Simulation summary

Q: What does HSE06 on r2SCAN geometries give for a Ga atom (bonded to 4 O at 1.83 to 1.89 Å) in melt-quenched amorphous InGaZnO4 (quench rate 3 K/ps) (melt-quench model no. 8, without defects) (remark: such values missed their lab check; a learned potential made the glass)?
A: The C_Q (e²qQ/h) of ⁷¹Ga is -19.8 MHz.